Relaxed structures from a DFT study of interstitial F in Al8SbAs7 (F-43m)

They can include metastable forms and reference structures, such as a clean host or a free molecule. Learned potentials proposed many of the starting structures, and made any amorphous part.

A periodic cell (Al64As56FSb8, charge -1), relaxed in r2SCAN:
129
Lattice="-11.485 0 11.485 0 11.485 11.485 -11.485 11.485 0" pbc="T T T"
Sb -0.014 0.011 0.012
As -2.893 2.892 0.012
As -8.63 8.634 0.045
As -2.898 0.015 2.897
As -5.749 2.878 2.883
As -0.015 2.892 2.892
As -2.882 5.747 2.879
As -8.615 5.752 2.873
As -11.487 8.624 2.869
As -8.621 11.491 2.869
Al -4.317 4.315 4.315
Al -7.178 7.185 4.306
Al -10.059 10.062 4.308
Al -12.93 12.929 4.319
As -8.612 2.883 5.744
As -2.886 2.877 5.746
As -5.748 5.759 5.745
As -14.347 8.621 5.728
As -8.619 8.622 5.738
As -11.489 11.492 5.742
Al -7.175 4.318 7.175
Al -9.997 7.24 7.236
Al -4.307 7.183 7.177
Al -7.237 9.998 7.237
Al -12.923 10.06 7.17
Al -10.055 12.925 7.17
Al -15.77 12.956 7.211
Al -12.967 15.759 7.215
As -8.631 0.065 8.63
As -11.485 2.876 8.624
As -5.745 2.88 8.611
As -14.344 5.729 8.616
As -8.619 5.743 8.618
As -2.873 5.751 8.614
As -17.09 8.613 8.615
As -11.496 8.62 8.613
As -5.739 8.622 8.619
As -0.046 8.632 8.626
As -14.349 11.502 8.605
As -8.616 11.496 8.615
As -2.869 11.491 8.62
As -11.495 14.355 8.604
As -8.61 17.118 8.608
Al -7.236 7.24 9.997
Al -9.994 9.995 9.993
Al -12.98 12.986 9.987
Al -15.731 15.735 9.986
Al -10.06 4.316 10.061
Al -12.921 7.173 10.052
Al -15.748 10.06 10.057
Al -4.309 10.063 10.058
Al -18.664 12.936 10.052
Al -7.172 12.925 10.053
Al -10.052 15.761 10.052
Al -12.925 18.668 10.051
As -8.626 2.875 11.487
As -11.493 5.745 11.492
As -14.346 8.606 11.496
As -8.614 8.619 11.495
As -2.87 8.624 11.486
As -17.228 11.479 11.466
Sb -11.489 11.492 11.489
As -5.743 11.493 11.487
As -14.353 14.362 11.493
As -8.604 14.355 11.493
Sb -17.224 17.226 11.489
As -11.469 17.235 11.468
Al -12.93 4.318 12.928
Al -10.053 7.173 12.92
Al -18.664 10.061 12.92
Al -7.17 10.058 12.922
Al -15.799 12.909 12.902
Al -4.319 12.929 12.929
Al -12.903 15.808 12.902
Al -10.052 18.668 12.924
Al -15.76 7.218 12.96
Al -12.981 9.988 12.98
Al -21.497 12.994 12.99
Al -9.986 12.986 12.979
Al -18.722 15.724 12.976
Al -7.217 15.761 12.966
Al -15.724 18.726 12.976
Al -12.997 21.497 12.996
As -8.617 5.728 14.343
As -11.497 8.605 14.346
As -5.728 8.621 14.347
As -8.604 11.501 14.348
As -17.21 14.353 14.35
As -14.35 17.216 14.349
As -17.232 8.622 14.353
As -14.353 11.499 14.352
As -11.494 14.361 14.351
Al -15.728 9.991 15.727
Al -10.057 10.059 15.747
Al -18.721 12.98 15.723
Al -9.988 15.736 15.728
Al -12.977 18.726 15.724
Al -12.963 7.218 15.758
Al -12.902 12.908 15.798
Al -7.213 12.958 15.769
Al -21.501 15.769 15.766
Al -15.799 15.803 15.799
Al -18.65 18.65 15.751
Al -15.777 21.508 15.777
As -8.615 8.613 17.091
As -14.355 8.621 17.231
Sb -17.222 11.489 17.222
As -11.467 11.478 17.226
As -20.101 14.349 17.213
As -14.35 14.354 17.209
As -17.23 17.234 17.228
Sb -11.49 17.226 17.224
Sb -22.91 17.307 17.307
Sb -17.331 22.889 17.328
Al -18.649 15.762 18.649
Al -15.753 18.65 18.648
Al -12.921 10.059 18.662
Al -10.053 12.936 18.662
Al -15.723 12.98 18.72
Al -12.976 15.724 18.722
Al -21.331 18.838 18.822
Al -18.863 21.3 18.864
F -19.979 20.028 19.981
As -17.213 14.349 20.1
Al -18.827 18.842 21.328
Al -12.991 12.994 21.494
Al -15.767 15.77 21.5
Al -21.476 21.486 21.473
Sb -17.31 17.308 22.907

A periodic cell (Al64As56FSb8, charge +1), relaxed in r2SCAN with forces of up to 0.13 eV/Å left:
129
Lattice="-11.485 0 11.485 0 11.485 11.485 -11.485 11.485 0" pbc="T T T"
As -8.606 8.605 -0.001
As -2.868 0.002 2.867
As -8.61 5.753 2.869
As -11.461 8.62 2.876
As -11.483 14.336 2.855
Al -4.304 4.297 4.294
Al -7.138 7.164 4.287
Al -10.043 10.064 4.322
Al -12.918 12.916 4.304
F -5.523 10.412 4.887
As -8.599 2.871 5.738
As -2.872 2.867 5.73
As -5.729 5.734 5.728
Sb -11.434 5.774 5.732
As -14.353 8.607 5.746
As -2.864 8.61 5.746
As -8.547 8.659 5.726
As -11.495 11.482 5.742
Sb -0.036 5.758 5.751
As -8.715 14.427 5.769
Sb -6.073 11.958 6.218
Al -7.165 4.312 7.166
Al -4.321 7.172 7.162
Al -9.938 7.264 7.227
Al -12.918 10.044 7.175
Al -10.119 12.934 7.196
Al -15.731 12.975 7.23
Al -13.009 15.74 7.239
Al -7.354 10.007 7.399
As -11.448 2.868 8.611
As -5.743 2.871 8.603
As -8.595 5.742 8.611
As -2.889 5.76 8.618
As -11.485 8.598 8.601
As -5.727 8.636 8.612
As -2.799 11.447 8.649
As -20.086 11.483 8.608
As -14.356 11.472 8.607
As -5.804 14.294 8.552
As -11.521 14.374 8.635
As -8.631 17.224 8.616
As -11.484 20.088 8.609
As -8.739 11.516 8.714
Al -12.905 7.151 10.03
Al -7.233 7.246 9.992
Al -15.789 10.039 10.037
Al -18.648 12.914 10.042
Al -13.009 12.978 10.001
Al -15.747 15.737 9.991
Al -10.032 4.312 10.054
Al -10.071 9.969 10.056
Al -4.304 10.054 10.072
Al -7.212 12.902 10.091
Al -10.07 15.801 10.06
Al -12.92 18.661 10.051
As -14.342 8.593 11.449
Sb -5.762 17.138 11.399
As -11.477 5.734 11.476
Sb -5.74 5.755 11.489
As -8.622 8.611 11.493
Sb -22.919 11.472 11.512
As -17.216 11.476 11.466
Sb -11.542 11.493 11.526
As -5.751 11.477 11.487
As -2.87 14.331 11.464
As -20.076 14.353 11.479
As -14.376 14.361 11.501
As -8.634 14.363 11.492
As -11.496 17.234 11.491
As -14.342 20.105 11.489
Al -12.902 4.282 12.89
Al -15.69 7.108 12.85
Al -10.057 7.17 12.911
Al -18.623 10.029 12.892
Al -7.181 10.045 12.921
Al -15.813 12.908 12.909
Al -4.308 12.906 12.91
Al -12.923 15.795 12.918
Al -10.05 18.66 12.914
Al -13.014 9.975 12.994
Al -21.422 12.968 12.999
Al -9.999 12.969 12.984
Al -18.721 15.745 12.979
Al -7.241 15.726 12.985
Al -15.725 18.727 12.984
Al -12.963 21.481 12.987
As -17.205 8.454 14.188
As -14.337 5.702 14.33
As -11.489 8.608 14.349
As -5.733 14.347 14.345
As -8.624 5.75 14.355
As -5.747 8.61 14.354
As -20.031 11.461 14.39
As -14.392 11.493 14.386
As -8.614 11.476 14.353
As -17.21 14.368 14.363
As -11.493 14.354 14.352
As -14.342 17.232 14.362
Al -15.64 9.751 15.521
Al -12.985 7.226 15.713
Al -7.229 12.972 15.726
Al -18.812 13.12 15.725
Al -9.98 15.727 15.724
Al -21.538 15.776 15.71
Al -12.962 18.73 15.738
Al -15.73 21.471 15.73
Al -10.045 10.04 15.784
Al -12.889 12.901 15.794
Al -15.787 15.815 15.796
Al -18.664 18.662 15.788
As -8.61 8.61 17.219
As -11.461 11.479 17.219
As -14.284 14.399 17.197
As -17.232 17.228 17.218
Sb -17.222 22.967 17.222
Al -12.878 10.044 18.64
Al -18.692 15.828 18.64
Al -15.793 18.651 18.649
Al -10.028 12.914 18.652
Al -12.913 15.762 18.72
Al -21.477 18.719 18.709
Al -18.713 21.47 18.714
Al -15.509 13.041 18.786
As -14.354 17.209 20.078
As -17.217 20.087 20.088
Al -15.722 15.672 21.415
Al -12.915 12.973 21.5
Al -18.72 18.718 21.462
Al -21.462 21.466 21.465

A periodic cell (Al64As56FSb8, charge -1), relaxed in r2SCAN with forces of up to 0.12 eV/Å left:
129
Lattice="-11.485 0 11.485 0 11.485 11.485 -11.485 11.485 0" pbc="T T T"
Sb -0.002 0 0.001
As -5.737 2.872 2.871
As -0.001 2.871 2.869
As -14.35 11.487 2.872
As -8.61 11.479 2.871
Al -4.306 4.311 4.308
Al -7.173 7.17 4.293
Al -10.051 10.049 4.299
Al -12.912 12.917 4.312
As -5.735 5.741 5.74
Sb 0 5.74 5.739
As -14.353 8.61 5.745
As -8.628 8.59 5.671
As -11.48 11.486 5.743
As -14.351 14.356 5.74
Sb -5.845 11.386 5.83
Al -7.173 4.297 7.171
Al -9.971 7.242 7.243
Al -4.262 7.163 7.161
Al -12.916 10.049 7.178
Al -10.056 12.942 7.174
Al -15.728 12.976 7.241
Al -12.975 15.732 7.245
Al -7.374 9.823 7.418
As -8.618 0.008 8.61
As -14.355 5.746 8.607
As -8.625 5.676 8.597
As -17.222 8.611 8.609
As -11.518 8.605 8.607
As -5.579 8.609 8.614
As -0.01 8.613 8.611
As -14.353 11.478 8.615
As -8.622 11.588 8.626
As -17.225 14.35 8.613
As -11.491 14.357 8.62
As -14.347 17.217 8.621
As -8.616 17.218 8.612
F -8.447 8.675 8.652
Al -7.357 7.406 9.838
Al -9.905 9.936 9.932
Al -12.918 7.177 10.047
Al -12.978 12.972 10.009
Al -15.77 15.765 10.011
Al -10.05 4.299 10.05
Al -15.796 10.055 10.051
Al -4.264 10.066 10.064
Al -18.659 12.918 10.051
Al -7.171 12.945 10.06
Al -10.057 15.794 10.055
Al -12.917 18.657 10.055
Sb -5.838 5.824 11.396
Sb -11.463 11.443 11.445
As -14.351 2.874 11.486
As -11.482 5.742 11.486
As -14.355 8.615 11.475
As -17.231 11.481 11.484
As -5.737 11.488 11.484
As -20.095 14.351 11.484
As -14.377 14.362 11.485
As -8.62 14.362 11.492
As -11.492 17.219 11.489
Sb -5.744 17.225 11.483
As -14.346 20.091 11.495
As -8.62 20.094 11.491
As -8.619 8.625 11.582
Al -12.914 4.313 12.915
Al -10.054 7.176 12.94
Al -18.661 10.049 12.918
Al -7.169 10.063 12.941
Al -15.803 12.922 12.92
Al -4.306 12.919 12.917
Al -12.934 15.789 12.916
Al -15.774 18.697 12.941
Al -10.059 18.652 12.918
Al -15.729 7.241 12.973
Al -12.981 10.009 12.971
Al -21.467 12.977 12.98
Al -10.013 12.96 12.959
Al -7.242 15.733 12.981
Al -18.7 15.758 12.951
Al -12.974 21.465 12.984
As -17.225 8.61 14.349
As -11.5 14.346 14.345
As -14.379 17.221 14.339
As -14.351 5.741 14.354
As -11.487 8.624 14.355
As -14.377 11.485 14.362
As -8.617 11.492 14.361
As -17.239 14.35 14.354
As -20.092 17.224 14.358
As -8.618 17.22 14.354
As -17.223 20.097 14.36
As -11.485 20.089 14.359
Al -12.973 7.247 15.728
Al -7.241 12.982 15.733
Al -21.466 15.733 15.731
Al -10.009 15.73 15.729
Al -12.991 18.705 15.726
Al -15.728 21.47 15.735
Al -15.773 10.013 15.765
Al -10.057 10.061 15.793
Al -18.699 12.946 15.762
Al -12.934 12.919 15.787
Al -15.802 15.785 15.783
Al -18.657 18.66 15.791
As -14.346 8.62 17.215
As -8.616 8.614 17.217
As -11.494 11.491 17.22
Sb -5.742 11.484 17.226
As -14.383 14.336 17.22
As -20.095 14.357 17.223
As -8.617 14.356 17.221
As -17.227 17.223 17.221
Sb -11.494 17.224 17.228
Al -10.058 12.92 18.65
Al -12.919 10.058 18.655
Al -15.778 12.937 18.694
Al -12.994 15.722 18.705
Al -18.659 15.793 18.656
Al -21.478 18.722 18.719
Al -15.795 18.656 18.652
Al -18.724 21.477 18.719
As -14.346 11.496 20.092
As -17.223 14.36 20.093
As -11.483 14.358 20.09
Al -12.973 12.986 21.466
Al -15.729 15.736 21.466
Al -18.724 18.721 21.474
Al -21.479 21.476 21.474

A periodic cell (Al32As28FSb4, charge +1), relaxed in r2SCAN with forces of up to 0.20 eV/Å left:
65
Lattice="0 11.485 0 -11.485 0 0 0 0 11.485" pbc="T T T"
As -2.89 2.879 0.005
Al -7.475 10.327 1.214
Al -4.129 7.152 1.338
Al -4.322 1.431 1.428
Al -10.089 1.597 1.428
Al -1.45 4.328 1.41
Al -10.054 7.186 1.427
Al -7.232 4.252 1.474
Al -1.464 10.005 1.465
F -6.696 9.404 2.498
As -8.756 0.14 2.839
As -5.734 2.884 2.849
As -2.851 11.483 2.843
As -0.049 2.923 2.87
As -8.597 5.75 2.856
As -2.869 5.747 2.914
As -11.473 8.626 2.853
As -5.295 8.15 3.23
Al -7.246 1.508 4.199
Al -9.979 4.245 4.239
Al -1.426 1.428 4.301
Al -4.314 4.274 4.327
Al -1.445 7.241 4.255
Al -4.077 9.987 4.341
Al -10.053 10.064 4.282
Al -7.179 7.008 4.44
As -2.867 2.849 5.729
As -8.602 2.861 5.733
Sb -11.469 5.723 5.733
As -8.585 8.615 5.694
Sb -5.76 11.444 5.652
As -11.477 11.483 5.729
As -5.712 5.648 5.833
As -2.784 8.569 5.825
Al -10.055 1.434 7.156
Al -4.279 1.462 7.183
Al -1.492 4.238 7.223
Al -7.196 4.263 7.215
Al -4.293 7.145 7.207
Al -9.98 7.239 7.196
Al -7.226 9.991 7.207
Al -1.401 10.078 7.201
As -8.604 0.007 8.579
As -2.89 0.008 8.589
As -5.746 2.837 8.595
As -11.476 2.875 8.599
As -2.853 5.725 8.625
As -8.619 5.752 8.595
As -11.472 8.61 8.581
As -5.731 8.62 8.586
Al -10.016 10.012 9.935
Al -7.183 1.444 10.023
Al -1.522 1.517 9.963
Al -4.262 4.23 9.969
Al -10.062 4.33 10.033
Al -1.404 7.173 10.023
Al -7.242 7.263 9.951
Al -4.324 10.061 10.02
As -5.747 0.026 11.448
Sb -0.017 0.024 11.431
As -8.615 2.899 11.448
Sb -5.769 5.746 11.437
As -8.664 8.622 11.425
As -2.832 8.649 11.425
As 0.001 5.754 11.484

A periodic cell (Al32As28FSb4, charge -1), relaxed in r2SCAN:
65
Lattice="0 11.485 0 -11.485 0 0 0 0 11.485" pbc="T T T"
As -5.722 0.019 0.022
As -2.851 2.892 0.004
As -11.469 5.764 0.021
As -8.597 8.638 0.002
As -2.876 8.612 0.012
Sb -5.805 5.672 0.08
Al -4.26 1.442 1.445
Al -1.429 4.324 1.448
Al -10.048 7.232 1.441
Al -7.162 10.058 1.446
Al -9.983 1.503 1.501
Al -4.271 7.216 1.491
Al -1.491 9.999 1.503
Al -7.337 4.158 1.653
As -2.851 0.004 2.893
As -5.614 2.886 2.888
As -0.039 2.867 2.863
As -2.855 5.768 2.882
As -8.595 5.892 2.883
As -5.717 8.636 2.882
As -0.001 8.637 2.89
As -8.614 11.452 2.867
F -8.528 2.997 3.006
Al -9.798 4.121 4.123
Al -7.336 1.649 4.161
Al -1.427 1.447 4.324
Al -4.262 4.331 4.337
Al -7.152 7.232 4.339
Al -1.456 7.225 4.279
Al -4.247 10.018 4.28
Al -10.041 10.061 4.323
Sb -5.792 0.071 5.679
Sb -11.392 5.674 5.664
As -11.468 0.019 5.761
As -2.849 2.881 5.769
As -5.728 5.76 5.758
As -8.604 8.642 5.771
As -2.852 8.621 5.763
As -8.591 2.885 5.895
Al -10.047 1.438 7.228
Al -4.268 1.492 7.22
Al -7.148 4.338 7.234
Al -1.45 4.284 7.225
Al -9.993 7.211 7.212
Al -4.296 7.187 7.195
Al -7.203 10.03 7.235
Al -1.42 10.064 7.188
As -8.598 0.004 8.635
As -2.877 0.007 8.613
As -11.483 2.888 8.635
As -5.718 2.881 8.638
As -8.605 5.77 8.641
As -2.853 5.756 8.625
As -11.477 8.603 8.606
As -5.731 8.625 8.63
Al -1.492 1.502 9.995
Al -4.252 4.28 10.024
Al -7.206 7.23 10.033
Al -9.985 9.991 9.99
Al -7.163 1.443 10.062
Al -10.044 4.323 10.062
Al -1.424 7.184 10.067
Al -4.304 10.061 10.067
As -8.615 2.872 11.451
Sb -11.482 11.483 11.478

A periodic cell (Al32As28FSb4, charge +1), relaxed in HSE06 with forces of up to 0.16 eV/Å left:
65
Lattice="0 11.485 0 -11.485 0 0 0 0 11.485" pbc="T T T"
As -2.879 2.849 0.009
As -8.609 2.867 0.025
As -11.478 5.734 0.012
As -8.614 8.602 0.024
As -5.732 11.471 0.005
Sb -0.001 11.474 0.091
Al -4.319 1.415 1.439
Al -1.416 4.28 1.425
Al -4.191 7.106 1.387
Al -10.054 7.165 1.448
Al -7.141 10.019 1.428
Al -9.938 1.46 1.54
Al -7.236 4.244 1.519
Al -1.508 9.975 1.537
As -5.723 8.445 2.718
As -2.895 0.004 2.91
As -11.48 2.843 2.864
As -5.719 2.872 2.891
As -8.615 5.748 2.886
As -2.835 5.707 2.871
As -11.462 8.617 2.894
As -8.532 11.454 2.928
Al -4.151 9.745 4.046
Al -10.05 4.284 4.234
Al -1.4 1.413 4.321
Al -7.311 1.625 4.27
Al -4.297 4.318 4.316
Al -7.147 7.161 4.304
Al -1.482 7.231 4.252
Al -10.029 10.051 4.333
F -5.525 10.388 4.899
As -2.794 2.916 5.719
As -5.734 5.734 5.745
As -8.548 8.649 5.747
As -8.707 2.945 5.777
Sb -11.47 5.786 5.762
As -2.862 8.603 5.763
As -11.463 11.479 5.753
Sb -6.056 0.455 6.247
Al -10.084 1.439 7.212
Al -7.195 4.335 7.167
Al -4.317 7.163 7.178
Al -9.942 7.254 7.237
Al -1.391 10.034 7.172
Al -4.001 1.549 7.312
Al -1.453 4.282 7.259
Al -7.35 9.992 7.42
As -5.795 2.797 8.557
As -11.482 2.881 8.649
As -8.606 5.74 8.632
As -2.881 5.737 8.619
As -11.48 8.585 8.613
As -5.725 8.618 8.629
As -8.732 0.014 8.737
As -2.788 11.434 8.667
Al -4.244 4.183 9.947
Al -1.447 1.48 10.049
Al -7.232 7.233 10.007
Al -7.201 1.407 10.1
Al -10.042 4.309 10.078
Al -1.42 7.151 10.054
Al -10.066 9.951 10.072
Al -4.299 10.037 10.075
Sb -5.753 5.655 11.423
As -2.842 8.6 11.475

A periodic cell (Al32As28FSb4, net moment 1 μB), relaxed in HSE06 with forces of up to 0.22 eV/Å left:
65
Lattice="0 11.485 0 -11.485 0 0 0 0 11.485" pbc="T T T"
As -5.715 0.025 0.028
As -2.842 2.893 0.01
Sb -5.76 5.722 0.048
As -11.459 5.769 0.028
As -8.588 8.646 0.011
As -2.857 8.625 0.009
Al -4.256 1.449 1.441
Al -1.426 4.333 1.44
Al -10.037 7.234 1.437
Al -7.151 10.064 1.446
Al -9.982 1.501 1.497
Al -4.247 7.239 1.492
Al -1.479 10.008 1.501
Al -7.272 4.217 1.603
As -2.837 0.023 2.889
As -5.608 2.906 2.885
As -0.049 2.875 2.874
As -2.85 5.768 2.881
As -8.578 5.893 2.885
As -5.712 8.642 2.885
As -11.46 8.652 2.885
As -8.611 11.45 2.873
F -8.533 2.975 3.06
Al -7.36 1.688 4.115
Al -9.753 4.088 4.076
Al -1.443 7.234 4.233
Al -4.239 10.034 4.247
Al -1.424 1.451 4.342
Al -4.254 4.341 4.347
Al -7.136 7.236 4.348
Al -10.03 10.066 4.339
Sb -5.794 0.097 5.707
Sb -11.381 5.687 5.708
As -11.458 0.026 5.766
As -2.84 2.894 5.774
As -5.72 5.763 5.765
As -2.843 8.627 5.764
As -8.584 8.65 5.773
As -8.594 2.894 5.954
Al -4.249 1.515 7.237
Al -9.947 7.231 7.236
Al -4.291 7.192 7.197
Al -1.407 10.072 7.187
Al -10.061 1.422 7.265
Al -1.447 4.269 7.251
Al -7.118 4.359 7.265
Al -7.204 10.038 7.252
As -2.866 0.007 8.613
As -2.837 5.773 8.625
As -11.472 8.611 8.61
As -5.709 8.643 8.628
As -8.585 0.015 8.658
As -11.469 2.894 8.66
As -5.701 2.89 8.66
As -8.587 5.777 8.662
Al -1.491 1.504 9.998
Al -4.223 4.287 10.025
Al -7.193 7.259 10.028
Al -9.973 9.991 9.995
Al -7.15 1.457 10.082
Al -10.028 4.332 10.082
Al -1.409 7.19 10.075
Al -4.292 10.074 10.075
Sb -11.477 0.004 11.477
As -8.598 2.887 11.478

A periodic cell (Al32As28FSb4, charge -1), relaxed in HSE06 with forces of up to 0.18 eV/Å left:
65
Lattice="0 11.485 0 -11.485 0 0 0 0 11.485" pbc="T T T"
Sb -0.003 0.009 0.004
As -8.611 8.621 0.031
Al -4.298 1.418 1.424
Al -1.418 4.3 1.419
Al -10.033 7.159 1.424
Al -7.154 10.039 1.428
Al -9.982 1.494 1.493
Al -7.193 4.249 1.459
Al -4.248 7.203 1.46
Al -1.491 9.986 1.494
As -8.598 5.712 2.846
As -11.478 8.594 2.845
As -8.59 11.483 2.846
As -11.477 2.877 2.877
As -5.727 2.85 2.865
As -2.857 5.723 2.858
As -5.708 8.604 2.85
As -2.88 11.474 2.882
Al -1.459 7.205 4.248
Al -7.198 1.445 4.264
Al -1.422 1.418 4.301
Al -9.998 4.274 4.269
Al -4.296 4.29 4.298
Al -7.146 7.145 4.252
Al -10.046 10.045 4.252
Al -4.284 10.005 4.284
As -8.599 8.595 5.596
As -2.864 2.849 5.729
As -8.6 2.855 5.71
As -5.726 5.729 5.731
As -2.85 8.605 5.709
As -11.464 11.467 5.723
Sb -11.414 5.809 5.801
Sb -5.839 11.381 5.838
Al -10.039 1.434 7.156
Al -4.265 1.444 7.199
Al -1.458 4.247 7.195
Al -7.149 4.257 7.151
Al -4.25 7.147 7.15
Al -1.427 10.037 7.157
Al -9.841 7.327 7.319
Al -7.366 9.804 7.367
F -8.489 8.528 8.489
As -8.616 0.051 8.618
As -11.479 2.854 8.594
As -5.708 2.855 8.602
As -8.597 5.613 8.598
As -2.845 5.71 8.599
As -5.592 8.598 8.604
As -0.028 8.619 8.61
As -2.845 11.483 8.591
Al -7.323 7.333 9.837
Al -7.155 1.434 10.041
Al -1.491 1.495 9.983
Al -10.044 4.26 10.047
Al -4.27 4.275 10.001
Al -1.425 7.16 10.033
Al -9.983 9.994 9.985
Al -4.248 10.046 10.05
Sb -5.805 5.812 11.413
As -8.592 2.853 11.482
As -2.875 2.878 11.479
As -11.465 5.728 11.464
As -2.842 8.593 11.482
As -5.72 11.469 11.466

A periodic cell (Al32As28FSb4, charge +1), relaxed in DD-RSH-CAM with forces of up to 0.39 eV/Å left:
65
Lattice="0 11.485 0 -11.485 0 0 0 0 11.485" pbc="T T T"
As -2.879 2.849 0.008
As -8.609 2.867 0.024
As -11.478 5.734 0.012
As -8.615 8.601 0.025
As -5.733 11.472 0.005
Sb -0.003 11.473 0.094
Al -4.319 1.416 1.439
Al -1.417 4.28 1.425
Al -4.191 7.107 1.388
Al -10.055 7.165 1.448
Al -7.142 10.019 1.428
Al -9.936 1.46 1.541
Al -7.238 4.244 1.52
Al -1.512 9.975 1.541
As -5.723 8.449 2.72
As -2.899 0.006 2.914
As -11.48 2.842 2.862
As -5.718 2.873 2.89
As -8.615 5.749 2.886
As -2.835 5.707 2.871
As -11.463 8.617 2.894
As -8.531 11.453 2.928
Al -4.16 9.754 4.056
Al -10.05 4.283 4.232
Al -1.4 1.413 4.32
Al -7.309 1.625 4.269
Al -4.298 4.318 4.316
Al -7.146 7.162 4.303
Al -1.486 7.235 4.252
Al -10.029 10.051 4.333
F -5.519 10.395 4.904
As -2.792 2.918 5.717
As -5.734 5.735 5.745
As -8.547 8.65 5.746
As -8.707 2.945 5.776
Sb -11.471 5.788 5.761
As -2.865 8.607 5.765
As -11.463 11.479 5.753
Sb -6.052 0.447 6.241
Al -10.083 1.438 7.211
Al -7.195 4.334 7.166
Al -4.317 7.162 7.178
Al -9.939 7.255 7.237
Al -1.39 10.034 7.173
Al -3.997 1.544 7.307
Al -1.452 4.282 7.26
Al -7.349 9.991 7.42
As -5.796 2.79 8.551
As -11.481 2.881 8.649
As -8.605 5.739 8.631
As -2.882 5.737 8.62
As -11.48 8.584 8.613
As -5.725 8.617 8.63
As -8.732 0.013 8.737
As -2.787 11.432 8.669
Al -4.244 4.178 9.943
Al -1.447 1.481 10.049
Al -7.233 7.234 10.006
Al -7.201 1.406 10.099
Al -10.042 4.309 10.078
Al -1.42 7.15 10.055
Al -10.067 9.95 10.072
Al -4.299 10.037 10.076
Sb -5.753 5.654 11.422
As -2.842 8.6 11.475

A periodic cell (Al32As28FSb4, net moment 1 μB), relaxed in DD-RSH-CAM with forces of up to 0.23 eV/Å left:
65
Lattice="0 11.485 0 -11.485 0 0 0 0 11.485" pbc="T T T"
As -5.714 0.023 0.031
As -8.598 2.888 0.024
As -2.841 2.893 0.02
As -11.461 5.769 0.029
Sb -5.733 5.75 0.017
As -8.587 8.646 0.021
As -2.856 8.626 0.008
Al -4.26 1.448 1.446
Al -1.419 4.333 1.448
Al -10.037 7.227 1.442
Al -10.019 1.463 1.467
Al -4.237 7.247 1.503
Al -1.483 10.001 1.513
Al -7.151 10.068 1.453
Al -7.225 4.262 1.563
As -2.839 0.024 2.894
As -5.615 2.916 2.882
As -0.038 2.864 2.87
As -2.846 5.767 2.888
As -8.57 5.878 2.881
As -11.458 8.646 2.892
As -5.714 8.641 2.891
As -8.622 11.454 2.871
F -8.526 2.962 3.167
Al -7.417 1.746 4.09
Al -9.707 4.039 4.058
Al -1.433 7.224 4.249
Al -1.421 1.451 4.345
Al -4.252 10.046 4.257
Al -10.03 10.064 4.343
Al -4.255 4.343 4.351
Al -7.137 7.23 4.352
Sb -5.825 0.129 5.674
Sb -11.351 5.657 5.675
As -11.459 0.023 5.77
As -2.838 2.896 5.776
As -5.72 5.763 5.77
As -8.584 8.648 5.775
As -2.845 8.63 5.757
As -8.6 2.895 6.004
Al -4.265 1.514 7.222
Al -1.429 4.276 7.236
Al -9.956 7.215 7.221
Al -4.285 7.196 7.193
Al -7.2 10.054 7.237
Al -1.412 10.068 7.185
Al -10.073 1.411 7.285
Al -7.113 4.368 7.284
As -2.879 0.008 8.6
As -2.826 5.772 8.613
As -11.471 8.601 8.598
As -5.709 8.655 8.614
As -8.582 0.013 8.666
As -11.473 2.899 8.668
As -5.699 2.887 8.666
As -8.592 5.782 8.669
Al -1.51 1.509 9.986
Al -4.205 4.283 10.014
Al -7.198 7.279 10.015
Al -9.969 9.974 9.985
Al -7.153 1.461 10.095
Al -10.024 4.33 10.094
Al -1.407 7.189 10.071
Al -4.293 10.075 10.073
Sb -0.018 11.465 11.447

A periodic cell (Al32As28FSb4, charge -1), relaxed in DD-RSH-CAM with forces of up to 0.23 eV/Å left:
65
Lattice="0 11.485 0 -11.485 0 0 0 0 11.485" pbc="T T T"
Sb -0.005 0.005 0.004
As -8.612 8.62 0.032
Al -4.3 1.419 1.424
Al -1.418 4.302 1.42
Al -10.034 7.161 1.423
Al -7.157 10.039 1.426
Al -9.978 1.496 1.492
Al -7.203 4.245 1.464
Al -4.246 7.211 1.462
Al -1.495 9.98 1.496
As -8.6 5.718 2.846
As -11.476 8.596 2.847
As -5.714 8.605 2.85
As -8.593 11.48 2.847
As -11.479 2.875 2.874
As -5.725 2.852 2.865
As -2.857 5.724 2.857
As -2.878 11.477 2.879
Al -1.463 7.211 4.246
Al -1.422 1.418 4.301
Al -7.206 1.451 4.26
Al -9.992 4.266 4.263
Al -4.295 4.292 4.298
Al -7.15 7.148 4.254
Al -10.046 10.046 4.255
Al -4.274 9.996 4.277
As -8.602 8.595 5.597
As -2.863 2.85 5.727
As -8.601 2.854 5.716
As -5.727 5.73 5.726
As -2.848 8.605 5.717
As -11.463 11.469 5.722
Sb -11.417 5.8 5.798
Sb -5.828 11.387 5.83
Al -4.254 7.147 7.15
Al -10.038 1.43 7.16
Al -4.258 1.45 7.209
Al -1.465 4.244 7.206
Al -7.149 4.261 7.151
Al -1.423 10.039 7.158
Al -9.839 7.332 7.323
Al -7.368 9.796 7.371
F -8.484 8.525 8.488
As -8.617 0.046 8.619
As -11.474 2.855 8.595
As -5.716 2.854 8.603
As -8.594 5.619 8.595
As -2.844 5.72 8.602
As -5.593 8.595 8.603
As -0.03 8.62 8.612
As -2.845 11.479 8.595
Al -7.325 7.336 9.837
Al -7.158 1.429 10.04
Al -1.492 1.498 9.979
Al -10.041 4.266 10.042
Al -4.262 4.267 9.992
Al -1.419 7.16 10.037
Al -9.98 9.987 9.982
Al -4.255 10.046 10.049
Sb -5.797 5.803 11.414
As -8.594 2.855 11.476
As -2.873 2.876 11.481
As -11.462 5.726 11.466
As -2.845 8.596 11.476
As -5.721 11.47 11.467
